With r2SCAN+rVV10, we obtain for polar orthorhombic (Pca21) Hf0.5Zr0.5O2 with Mg on 3.12% of the cation sites and compensating vacancies on 1.56% of the O sites (clamped to the polar phase's (111) plane at -3% biaxial strain, in its own lowest orientation, one quasi-random Zr16Hf15MgO63 cell) (remark: not checked against measurements) a theoretical Eg (counting any defect levels) of 4.2 eV. With RPBE, we obtain for 6-atom Sb nucleus on a Ta(110) substrate (lowest-energy structure found, unreacted with the surface) (remark: the same calculation in r2SCAN+rVV10 missed its lab check) a cluster binding energy per atom vs. separated adatoms on the surface (positive = bound) of -0.06 eV, an energy to remove one atom from the cluster as an isolated adatom of -0.26 eV, a mean adsorption energy per atom relative to free atoms (positive = exothermic) of 3.94 eV, an energy required to break up into separate 4- and 2-atom clusters on the surface of -0.19 eV and an energy required to break up into separate 3- and 3-atom clusters on the surface of -0.21 eV. Calculations on a C atom (bonded to 3 H and N; one of 2 alike) of intact adsorbed HNMe2 on fluorine-passivated Si(100)-2×1 surface with a single F on every dimer atom (surface coverage 0.85 nm⁻²) with r2SCAN+rVV10 yield a d(C–H) of 1.09 angstrom, a d(C–N) of 1.49 angstrom and a z coordinate relative to the highest non-hydrogen atom of the slab without adsorbate of 0.4 angstrom. With PBEsol, we obtain for the band of the bend of OH bonded to two Zr (the 2nd highest in wavenumber of 4 such; one mode per cell) at the reacting site after the step O-H* + MoO2Cl2 → O-MoO2Cl* + HCl on hydroxylated m-ZrO₂(1̄11) with 4.5 bridging OH/nm² (lateral cell size 1.3 nm²) (remark: such values missed their lab check in r2SCAN+rVV10; the product may have lower forms) a harmonic vibrational frequency of 773 1/cm.